Simulation summary

HSE06-D3(BJ)//r²SCAN+rVV10 gives the reaction Y* + 3 F* + 2 Hacac(g) → Y vacancy + YF(acac)2(g) + 2 HF(g) at a top Y atom (originally bonded to 8 F) on YF3(010) (1.66 nm² cell) (remark: r2SCAN+rVV10 missed its lab check on which materials etch) a ΔE_rxn per atom removed (overall reaction) of 4.70 eV.

ωB97M-V//r²SCAN+rVV10 predicts that the reaction Hf* + 4 Cl* + 2 NMe3(g) → Hf vacancy + HfCl4(NMe3)2(g) at a top Hf atom (originally bonded to 4 O and 3 Cl) on surface-chlorinated monoclinic HfO2(-111) (Cl coverage: 9.2 atoms/nm²) (lateral cell area of 1.31 nm²) (remark: not checked against measurements; includes the strain of a crowded layer; may include a rearrangement of the surface) has a ΔE_rxn per atom removed (overall reaction) of -0.32 eV.

r²SCAN+rVV10 predicts that the reaction Ba* + 2 F* + 2 Sn(acac)2(g) → Ba vacancy + Ba(acac)2(g) + 2 SnF(acac)(g) at a top Ba atom (originally bonded to 7 F) on BaF2(111) facet (lateral cell area of 1.48 nm²) (remark: this method missed its lab check on which materials etch) has a ΔE_rxn per atom removed (overall reaction) of 5.08 eV.

RPBE//r²SCAN+rVV10 predicts that the reaction Sc* + 3 F* + 3 Al(CH3)3(g) → Sc vacancy + Sc(CH3)3(g) + 3 AlF(CH3)2(g) at a top Sc atom (originally bonded to 5 F) on ScF3(100) (5-fold-coordinated site) (lateral cell area of 1.62 nm²) (remark: r2SCAN+rVV10 missed its lab check on which materials etch; the vacancy's form may be peculiar to r2SCAN+rVV10) has a ΔE_rxn per atom removed (overall reaction) of 6.37 eV.

rev-vdW-DF2//r²SCAN+rVV10 predicts that the reaction Y* + 3 F* + Al(CH3)3(g) → Y vacancy + YF2(CH3)(g) + AlF(CH3)2(g) at a top Y atom (originally bonded to 3 O and 3 F) on fluorinated (111) facet of bixbyite Y2O3 carrying 3.1 F per square nanometre (lateral cell area of 1.94 nm²) (remark: r2SCAN+rVV10 missed its lab check on which materials etch) has a ΔE_rxn per atom removed (overall reaction) of 8.43 eV.

ωB97M-V//r²SCAN+rVV10 predicts that the reaction In* + 3 F* + 3 C2H6(g) → In vacancy + In(C2H5)3(g) + 3 HF(g) at a top In atom (originally bonded to 3 O and 3 F) on fluorinated (111) facet of bixbyite In2O3 carrying 3.4 F per square nanometre (lateral cell area of 1.78 nm²) (remark: r2SCAN+rVV10 missed its lab check on which materials etch) has a ΔE_rxn per atom removed (overall reaction) of 9.38 eV.

HSE06-D3(BJ)//r²SCAN+rVV10 predicts that the reaction La* + 3 F* + 2 SiBr4(g) → La vacancy + LaFBr2(g) + 2 SiFBr3(g) at a top La atom (originally bonded to 9 F) on LaF3(0001) (1.33 nm² cell) (remark: r2SCAN+rVV10 missed its lab check on which materials etch) has a ΔE_rxn per atom removed (overall reaction) of 4.83 eV.

ωB97M-V//r²SCAN+rVV10 predicts that the reaction Al* + 3 F* + 3 Hhfac(g) → Al vacancy + Al(hfac)3(g) + 3 HF(g) at a top Al atom (originally bonded to 3 O and 3 F) on fluorinated α-Al2O3(0001), θ(F) = 15.3 nm⁻² (lateral cell area of 1.37 nm²) (remark: r2SCAN+rVV10 missed its lab check on which materials etch) has a ΔE_rxn per atom removed (overall reaction) of 3.08 eV.

HSE06-D3(BJ)//r²SCAN+rVV10 gives the reaction Ga* + 3 F* + 2 HNMe2(g) → Ga vacancy + GaF(NMe2)2(g) + 2 HF(g) at a top Ga atom (originally bonded to 3 F and 2 O) on fluorinated β-phase Ga2O3(010) with 11.6 F per square nanometre (lateral cell area of 1.37 nm²) (remark: r2SCAN+rVV10 missed its lab check on which materials etch; the surface is metastable, as it has a lower form) a ΔE_rxn per atom removed (overall reaction) of 5.03 eV.

RPBE//r²SCAN+rVV10 gives the reaction Zn* + 2 F* + Si(CH3)3(OCH3)(g) → Zn vacancy + ZnF(OCH3)(g) + SiF(CH3)3(g) at a top Zn atom (originally bonded to 4 F and 1 O) on fluorinated wurtzite ZnO(10-10), with 11.9 F per nm² (1.34 nm² cell) (remark: r2SCAN+rVV10 missed its lab check on which materials etch; the surface is metastable, as it has a lower form) a ΔE_rxn per atom removed (overall reaction) of 1.18 eV.

HSE06-D3(BJ)//r²SCAN+rVV10 gives the reaction Sn* + 4 F* + Sn(acac)2(g) → Sn vacancy + SnF3(acac)(g) + SnF(acac)(g) at a top Sn atom (originally bonded to 6 F) on SnF4(001) facet (lateral cell area of 1.65 nm²) (remark: r2SCAN+rVV10 missed its lab check on which materials etch) a ΔE_rxn per atom removed (overall reaction) of 3.35 eV.

ωB97M-V//r²SCAN+rVV10 predicts that the reaction In* + 3 F* + 3 Ga(NMe2)3(g) → In vacancy + In(NMe2)3(g) + 3 GaF(NMe2)2(g) at a top In atom (originally bonded to 6 F) on InF3(01-12) (1.17 nm² cell) (remark: r2SCAN+rVV10 missed its lab check on which materials etch) has a ΔE_rxn per atom removed (overall reaction) of 4.53 eV.

RPBE//r²SCAN+rVV10 predicts that the reaction Ga* + 3 F* + Hacac(g) → Ga vacancy + GaF2(acac)(g) + HF(g) at a top Ga atom (originally bonded to 5 F) on GaF3(01-12) (5-fold-coordinated site) (lateral cell area of 2.01 nm²) (remark: r2SCAN+rVV10 missed its lab check on which materials etch) has a ΔE_rxn per atom removed (overall reaction) of 1.55 eV.

r²SCAN+rVV10 gives the reaction Ni* + 2 Cl* + 2 CO(g) → NiCl2(CO)2(g) at the added Ni atom (originally bonded to 4 Cl) on NiCl2(10-14) with an extra NiCl2 formula unit (lateral cell area of 1.44 nm²) (remark: not checked against measurements) a ΔE_rxn per atom removed (overall reaction) of -0.56 eV.

ωB97M-V//r²SCAN+rVV10 gives the etch reaction ZnF2(s) + NH3(g) → ZnF2(NH3)(g) of ZnF2 bulk phase [P42/mnm] (remark: only r2SCAN+rVV10 has a lab check's verdict) a ΔE_rxn per atom removed (overall reaction) of 1.79 eV.

RPBE//r²SCAN+rVV10 gives the etch reaction CuCl2(s) + H2(g) → CuHCl(g) + HCl(g) of bulk CuCl2 [C2/m] (remark: only r2SCAN+rVV10 has a lab check's verdict) a ΔE_rxn per atom removed (overall reaction) of 1.67 eV.

rev-vdW-DF2//r²SCAN+rVV10 gives the reaction Al* + 3 F* + 2 SiBr4(g) → Al vacancy + AlFBr2(g) + 2 SiFBr3(g) at a top Al atom (originally bonded to 5 F) on amorphous-phase AlF3 (lateral cell area of 1.39 nm²) (remark: r2SCAN+rVV10 missed its lab check on which materials etch; one site of one small amorphous model) a ΔE_rxn per atom removed (overall reaction) of 3.22 eV.

RPBE//r²SCAN+rVV10 gives the reaction Zr* + 4 F* + 3 Ga(NMe2)3(g) → Zr vacancy + ZrF(NMe2)3(g) + 3 GaF(NMe2)2(g) at a top Zr atom (originally bonded to already come out onto the surface, 6.4 Å from its site, and has 6 F) on fluorinated m-ZrO2(-111) with 18.0 F/nm² (rebuilt surface structure, A_cell = 1.33 nm²) (remark: r2SCAN+rVV10 missed its lab check on which materials etch; the surface has many rebuilt forms, and lower ones may exist; the surface is metastable, as it has a lower form) a ΔE_rxn per atom removed (overall reaction) of 2.01 eV.

HSE06-D3(BJ)//r²SCAN+rVV10 gives the reaction Ti* + 4 F* + 4 Hhfac(g) → Ti vacancy + Ti(hfac)4(g) + 4 HF(g) at a top Ti atom (originally bonded to 4 O and 2 F) on fluorinated anatase TiO2(101) at an F density of 10.3 per nm² (lateral cell area of 1.16 nm²) (remark: r2SCAN+rVV10 missed its lab check on which materials etch) a ΔE_rxn per atom removed (overall reaction) of 4.66 eV.

rev-vdW-DF2//r²SCAN+rVV10 predicts that the etch reaction ZrF4(s) + 3 Hhfac(g) → ZrF(hfac)3(g) + 3 HF(g) of bulk ZrF4 [C2/c] (remark: only r2SCAN+rVV10 has a lab check's verdict) has a ΔE_rxn per atom removed (overall reaction) of 1.70 eV.

HSE06-D3(BJ)//r²SCAN+rVV10 predicts that the reaction Hf* + 4 F* + SiI4(g) → Hf vacancy + HfF3I(g) + SiFI3(g) at a top Hf atom (originally bonded to 6 F) on amorphous-phase HfF4 (lateral cell area of 1.39 nm²) (remark: r2SCAN+rVV10 missed its lab check on which materials etch; one site of one small amorphous model) has a ΔE_rxn per atom removed (overall reaction) of 2.57 eV.

ωB97M-V//r²SCAN+rVV10 gives the reaction Cd* + 2 F* + 2 Al(CH3)3(g) → Cd vacancy + Cd(CH3)2(g) + 2 AlF(CH3)2(g) at a top Cd atom (originally bonded to 7 F) on CdF2(111) facet (lateral cell area of 1.50 nm²) (remark: r2SCAN+rVV10 missed its lab check on which materials etch) a ΔE_rxn per atom removed (overall reaction) of 1.86 eV.

r²SCAN+rVV10 predicts that the reaction Zr* + 4 F* + 3 H(Me2amd)(g) → ZrF(Me2amd)3(g) + 3 HF(g) (Me2amd = N,N'-dimethylacetamidinate) at the added Zr atom (originally bonded to 6 F) on β-ZrF4(100) with one added ZrF4 unit (1.54 nm² cell) (remark: this method missed its lab check on which materials etch) has a ΔE_rxn per atom removed (overall reaction) of 3.45 eV.

RPBE//r²SCAN+rVV10 predicts that the reaction Sn* + 4 F* + 3 Hacac(g) → Sn vacancy + SnF(acac)3(g) + 3 HF(g) at a top Sn atom (originally bonded to 5 O and 1 F) on fluorine-terminated rutile SnO2(110) at 9.3 F nm⁻² (lateral cell area of 1.29 nm²) (remark: r2SCAN+rVV10 missed its lab check on which materials etch; sensitive to the slab's thickness) has a ΔE_rxn per atom removed (overall reaction) of 3.53 eV.

rev-vdW-DF2//r²SCAN+rVV10 predicts that the etch reaction Ru(s) + 2 HCl(g) + 2 PMe3(g) → RuCl2(PMe3)2(g) + H2(g) of Ru (bulk) [P63/mmc] (remark: only r2SCAN+rVV10 has a lab check's verdict) has a ΔE_rxn per atom removed (overall reaction) of -1.10 eV.

ωB97M-V//r²SCAN+rVV10 predicts that the reaction La* + 3 HCl(g) + 2 PMe3(g) → La vacancy holding 3 H + LaCl3(PMe3)2(g) at a top La atom (originally bonded to 6 O) on clean (0001)-oriented surface of La2O3 in the hexagonal phase (lateral cell area of 1.20 nm²) (remark: not checked against measurements; the last uptake includes an O atom's return to its site) has a ΔE_rxn per atom removed (overall reaction) of -3.13 eV.

r²SCAN+rVV10 predicts that the etch reaction Cu(s) + 2 Hacac(g) → Cu(acac)2(g) + H2(g) of Cu (bulk) [Fm-3m] has a ΔE_rxn per atom removed (overall reaction) of 1.04 eV.

r²SCAN+rVV10 gives the reaction Al* + 3 F* + 3 H2(g) → Al vacancy + AlH3(g) + 3 HF(g) at a top Al atom (originally bonded to 4 F and 2 O) on amorphous AlOF (in a rebuilt form of the surface, 1.39 nm² cell) (remark: this method missed its lab check on which materials etch; one site of one small amorphous model) a ΔE_rxn per atom removed (overall reaction) of 10.93 eV.

rev-vdW-DF2//r²SCAN+rVV10 gives the reaction Mg* + 2 Cl* + 2 Hacac(g) → Mg vacancy + Mg(acac)2(g) + 2 HCl(g) at a top Mg atom (originally bonded to 5 Cl) on MgCl2(10-14) facet (lateral cell area of 1.56 nm²) (remark: r2SCAN+rVV10 missed its lab check on which materials etch) a ΔE_rxn per atom removed (overall reaction) of 2.00 eV.

RPBE//r²SCAN+rVV10 predicts that the reaction Mn* + 2 Hacac(g) → Mn vacancy holding 2 H + Mn(acac)2(g) at a top Mn atom (originally bonded to 5 O) on clean MnO(100) surface (lateral cell area of 1.35 nm²) (remark: r2SCAN+rVV10 missed its lab check on which materials etch) has a ΔE_rxn per atom removed (overall reaction) of -0.44 eV.

HSE06-D3(BJ)//r²SCAN+rVV10 gives the reaction Co* + 2 Cl* + 2 HI(g) → Co vacancy + CoI2(g) + 2 HCl(g) at a top Co atom (originally bonded to 5 Cl) on CoCl2(10-14) facet (lateral cell area of 1.49 nm²) (remark: r2SCAN+rVV10 missed its lab check on which materials etch) a ΔE_rxn per atom removed (overall reaction) of 2.60 eV.

r²SCAN+rVV10 predicts that the reaction Ir* + 2 Hacac(g) → Ir(acac)2(g) + H2(g) at the added Ir atom (originally bonded to 3 Ir) on Ir(111) surface with an adatom (lateral cell area of 1.59 nm²) (remark: not checked against measurements) has a ΔE_rxn per atom removed (overall reaction) of 0.61 eV.